Calculated properties

compound & system & method & remark & result \\
\hline
V_O near the HfSiO$_{4}$/Si(001) interface & 7.1 Å into the amorphous HfSiO4 from interface 1, the upper (001) face of Si against HfSiO4, total charge +1, reaction: H in the O vacancy → the vacancy + H on a nearby anion & HSE06 + transition-state theory with a kT/h prefactor & one path at one site in one model; not checked against measurements & log10 of the zero-point-energy-corrected forward reaction frequency in Hz (s⁻¹) at 125 °C -19.0; log10 of the zero-point-energy-corrected forward reaction frequency in Hz (s⁻¹) at 400 °C -5.7 \\
adsorbed NH$_{2}$NH on Ru(10$\bar{1}$5) (cyclopentadienyl precoverage 1.8 nm⁻²) & slab cell with a surface area of 1.69 nm² & RPBE//rev-vdW-DF2 & the same calculation in rev-vdW-DF2 missed its lab check on clean surfaces & formation energy ΔE$_{f}$ with respect to gaseous NH$_{3}$ and H$_{2}$ 1.22 eV \\
a-SiO$_{2}$ on a-InGaZnO$_{4}$ & O atom (bonded to 1 H at 0.99 Å, 2 Zn at 2.00 to 2.09 Å and 1 In at 2.21 Å; bonded to the added H; 3.4 Å into the amorphous InGaZnO4 from the interface) at interstitial H (charge +1; 2.5 Å into the amorphous InGaZnO4 from the interface) in a stack & HSE06 ΔSCF & atoms' shifts narrowly missed their lab check; one small model of the interface & ΔE$_{B}$(O 1s) referenced to the average line position inside the a-InGaZnO$_{4}$ layer without the defect 1.69 eV \\
4H-SiC & substitutional chromium impurity at the carbon site (Cr$_\text{C}$), 4H polytype, quasi-cubic C site, neutral charge state with 2 unpaired electrons, Cr relaxed off-site into an interstitial–vacancy-like pair & DFT-HSE06 & from a small supercell, whose images affect the defect strongly & chromium–silicon separation for the 4th closest Si in the combined coordination environment of Cr and its unrelaxed site 2.65 Å; longitudinal spring constant between chromium and its 4th nearest silicon atom among the neighbors of its relaxed and initial positions -0.4 eV/Å² \\
Si(100)(2×1) with every dimer capped by OH on one atom and H on the other, the OH groups all on the same side of the row & one impact of a neutral 25 eV Ar atom, incident along the normal, aimed at a point 0.1 Å from the highest Si atom, on a line that passes 0.97 Å from H 2.0 Å above the top and 0.73 Å from O 1.5 Å above the top, slab at 0 K, at the moment of the greatest force on the projectile & PBEsol on r2SCAN geometries & not checked against measurements; one trajectory, not a mean & relative potential energy (reference: substrate at rest, projectile far from the surface) 6.69 eV \\
hydroxylated m-HfO$_{2}$(001) (7.6 μ-OH per nm²) & band of the Mo-O stretch of O bonded to Mo (one mode per cell) at the reacting site after the step O-H* + MoO2Cl2 → O-MoO2Cl* + HCl, 1.1 nm² per periodic cell & r2SCAN+rVV10 & such values missed their lab check in r2SCAN+rVV10; the product may have lower forms & harmonic frequency 994 1/cm; ν̃_harm with H replaced by ²H 994 1/cm \\
α-cristobalite SiO2(101) with 4.9 single silanols per nm² & Mn atom (in HMnO; bonded to O, and to 2 O of the surface) of the adsorbed product of the step O-Mn(EtCp)* + H2O → O-Mn(OH)* + EtCpH (earlier: Mn(EtCp)2 binds at O-H and loses EtCp as EtCpH), coverage 0.61 per nm² & r2SCAN ΔSCF on r2SCAN+rVV10 geometries & not checked against measurements; the product may have lower forms; less sure, as electrons probably drifted into a level that the hole pulls down; about the mean of a spin-split line; less sure for a transition metal in a compound & core-level Mn 2p3/2 binding-energy shift (relative to Mn bonded to 8 C in gaseous Mn(MeCp)(CO)3) 1.89 eV; final-state (screening) part of the Mn 2p3/2 shift (relative to Mn bonded to 8 C in gaseous Mn(MeCp)(CO)3) 1.89 eV \\
inward diffusion of O at the Pd(111) surface & the most weakly bound atom of an adsorbed layer of 5.0 O atoms/nm² (3 per cell), with the others left on the surface, from its most stable site on the surface to that up to 2.15 Å deep & rev-vdW-DF2 + harmonic transition-state theory & not checked against measurements & log₁₀ k (T = 200 °C, k in s⁻¹) -0.2; log₁₀ k (T = 300 °C, k in s⁻¹) 2.0; log₁₀ k (T = 400 °C, k in s⁻¹) 3.6 \\